Calculations on an O atom (bonded to 2 Ga and 1 Zn; 3.20 Å from the defect) at an O vacancy holding one H (charge +1; as H on metal; the missing O was bonded to 1 In, 1 Ga and 2 Zn; nearest metals Ga at 1.9 Å, Zn at 2.0 Å, In at 2.3 Å, Zn at 2.6 Å and Ga at 3.5 Å) in reduced-density amorphous InGaZnO4 (ρ = 5.53 g cm⁻³) with LAK on r2SCAN geometries (remark: such values missed their lab check; a learned potential made the glass) yield a ¹⁷O NMR quadrupolar coupling parameter C_Q of 4.59 MHz.

Calculations on an O atom (bonded to 1 In, 1 Ga and 2 Zn; 2.75 Å from the defect) at an O vacancy holding one H (charge +1; as H on metal; the missing O was bonded to 1 In and 2 Ga; nearest metals Ga at 1.8 Å, In at 2.2 Å, Ga at 2.9 Å, Ga at 3.4 Å and Ga at 3.6 Å) in amorphous 2:3:1 indium-gallium-zinc oxide with r2SCAN meta-GGA (remark: such values missed their lab check; a learned potential made the glass; includes a lasting rearrangement of the glass) yield a ¹⁷O NMR quadrupolar coupling parameter C_Q of 4.53 MHz and an asymmetry parameter of the nuclear quadrupole interaction of 0.23.

With LAK on r2SCAN geometries, we obtain for an O atom (bonded to 1 In, 1 Ga and 1 Zn; 3.29 Å from the defect) at interstitial H (charge +1; as a hydroxyl; nearest metals Ga at 2.4 Å, Zn at 2.5 Å, Ga at 3.1 Å, In at 3.2 Å and Zn at 3.7 Å) in amorphous 3:2:1 indium-gallium-zinc oxide (remark: such values missed their lab check; a learned potential made the glass) a ¹⁷O NMR quadrupolar coupling parameter C_Q of 4.75 MHz.

With r2SCAN meta-GGA, we obtain for an O atom (bonded to 3 In and 1 Ga; 2.99 Å from the defect) at an O vacancy (charge 0; the missing O was bonded to 3 In; nearest metals In at 1.8 Å, In at 1.8 Å, In at 2.1 Å, Ga at 3.6 Å and Zn at 3.7 Å) in amorphous 3:1:2 indium-gallium-zinc oxide (remark: such values missed their lab check; a learned potential made the glass) a ¹⁷O NMR quadrupolar coupling parameter C_Q of 1.51 MHz and an asymmetry parameter of the nuclear quadrupole interaction of 0.79.

With LAK on r2SCAN geometries, we obtain for an O atom (bonded to 3 In; 2.51 Å from the defect) at interstitial H (charge +1; as a hydroxyl; nearest metals In at 2.6 Å, In at 2.7 Å, Zn at 2.9 Å, In at 2.9 Å and In at 3.1 Å) in amorphous 3:1:1 indium-gallium-zinc oxide (remark: such values missed their lab check; a learned potential made the glass) a ¹⁷O NMR quadrupolar coupling parameter C_Q of 4.30 MHz.

Calculations on an O atom (bonded to 1 In and 2 Ga; 3.19 Å from the defect) at interstitial H (charge -1; as H on metal; nearest metals Zn at 1.7 Å, Zn at 1.8 Å, In at 2.1 Å, In at 3.1 Å and In at 3.3 Å) in amorphous In-Ga-Zn oxide (In:Ga:Zn = 2:1:1) with LAK on r2SCAN geometries (remark: such values missed their lab check; a learned potential made the glass; usually not the lowest form at this charge) yield a ¹⁷O NMR quadrupolar coupling parameter C_Q of 4.65 MHz.

Calculations on an O atom (bonded to 2 In, 1 Ga and 1 Zn; 3.21 Å from the defect) at an O vacancy (charge +2; the missing O was bonded to 2 In, 1 Ga and 1 Zn; nearest metals In at 2.0 Å, Zn at 2.3 Å, Ga at 2.3 Å, In at 2.7 Å and In at 3.4 Å) in amorphous 4:2:3 indium-gallium-zinc oxide with HSE06 on r2SCAN geometries (remark: such values missed their lab check; a learned potential made the glass; the structure isn't a minimum in HSE06) yield a ¹⁷O NMR quadrupolar coupling parameter C_Q of 3.40 MHz.

With LAK on r2SCAN geometries, we obtain for an O atom (bonded to 3 Ga; to 4 Ga without the defect; 2.45 Å from the defect) at an O vacancy holding one H (charge -1; as H on metal; the missing O was bonded to 4 Ga; nearest metals Ga at 1.2 Å, Ga at 1.5 Å, Ga at 3.2 Å, Ga at 3.4 Å and Ga at 3.4 Å) in am-Ga2O3 (remark: such values missed their lab check; a learned potential made the glass; metals trap two of the electrons, and in HSE06 such forms are almost never as stable as charge +1) a ¹⁷O NMR quadrupolar coupling parameter C_Q of 5.05 MHz.

With HSE06 on r2SCAN geometries, we obtain for an O atom (bonded to 1 In, 1 Ga and 1 Zn at 1.82 to 2.11 Å) in amorphous 1:3:2 indium-gallium-zinc oxide (defect-free, quenched sample 5) (remark: such values missed their lab check; a learned potential made the glass) a ¹⁷O NMR quadrupolar coupling parameter C_Q of 5.38 MHz.

Calculations on an O atom (bonded to 1 In and 2 Zn; 2.42 Å from the defect) at an O vacancy holding one H (charge -1; as H on metal; the missing O was bonded to 2 In and 2 Zn; nearest metals Zn at 1.6 Å, In at 1.9 Å, Zn at 2.3 Å, In at 2.8 Å and Zn at 3.5 Å) in amorphous 1:1:2 indium-gallium-zinc oxide with HSE06 on r2SCAN geometries (remark: such values missed their lab check; a learned potential made the glass; metals trap two of the electrons, and in HSE06 such forms are almost never as stable as charge +1) yield a ¹⁷O NMR quadrupolar coupling parameter C_Q of 4.09 MHz.